## zinc-blende TiC (F-43m)
GFN1-xTB (tight binding) results
shear modulus (Hill average): 41.46 GPa
Young's modulus (Hill average): 115.7 GPa
elastic constant C11: 235.6 GPa
elastic constant C12: 157.7 GPa
elastic constant C44: 43.22 GPa
Poisson's ratio (Hill average): 0.395
experimental value: TiC (Fm-3m): Poisson's ratio = 0.19 (ceramic, 298 K, hot-pressed, pulse echo overlap); TiC (NaCl type, Fm-3m): Young's modulus = 451 GPa (298 K); TiC (face centered cubic, Fm-3m): shear modulus = 186 GPa